Simulation summary

## Sc2PbSnO6 (space group R3, rhombohedral)
MACE-MPA-0 (machine-learned potential) results
lowest ω_opt(Γ) (< 0 if imaginary): 80.95 cm^-1